When Bi₂SnCa₂ in #194 is calculated with r2SCAN+rVV10, the plasma energy ħω_p is 2.86 eV, the RMS Fermi velocity is 7.21 ×10⁵ m/s, the ρ_0λ product is 53.1 ×10⁻¹⁶ Ω m², the smallest principal plasma frequency is 2.44 eV, the largest principal plasma frequency is 3.55 eV and the ρ_0λ along the best axis is 38.9 ×10⁻¹⁶ Ω m².
When Al₁₃Fe₄ in #12 is calculated with r2SCAN meta-GGA, the stiffness matrix element C11 is 233 GPa, the stiffness matrix element C12 is 76.1 GPa, the stiffness matrix element C13 is 34.0 GPa, the stiffness matrix element C22 is 251 GPa, the stiffness matrix element C23 is 64.8 GPa and the stiffness matrix element C33 is 243 GPa.
We ran r2SCAN+U on UCrAlO₆ in #163 and found that its number of 5f electrons per uranium atom in filled states is 2.3, its uranium 5f band centre (filled states only, valence band top at zero) is -2.85 eV, its number of 2p electrons per oxygen atom in filled states is 4.8 and its oxygen 2p band centre (filled states only, valence band top at zero) is -3.29 eV.
When Zr4CoAg in P4/mcc is calculated with r2SCAN meta-GGA, the unscreened free-electron (Drude) plasma energy is 2.14 eV, the first (lowest) plasmon energy is 15.55 eV, the plasmonic quality factor −ε_1/ε_2 at 633 nm is 0.35, the solar absorptance of an opaque sample is 36 %, the light transmittance τ_v of a 10 nm layer is 26 % and the hyperbolic bandwidth is 0.00 eV.
When In₂ZnMgSr in #119 is calculated with r2SCAN meta-GGA, the PDOS(E_F) of strontium 4d orbitals per eV per atom of Sr is 0.45, the PDOS(E_F) of zinc 3d orbitals per eV per atom of Zn is 0.010, the PDOS(E_F) of indium 5s orbitals per eV per atom of In is 0.039 and the PDOS(E_F) of indium 5p orbitals per eV per atom of In is 0.70.
When Ir₂CeB₂ in #70 is calculated with r2SCAN meta-GGA, the absorptive part ε_2 of the interband dielectric function averaged from 800 to 2500 nm is 23.
When AgSbSCl₂ in #63 is calculated with r2SCAN+rVV10, the m_e* is 0.37 mₑ.
We ran r2SCAN+rVV10 on Th₃LaSe₄ in #65 and found that its ΔH_f is -1.9 eV/atom.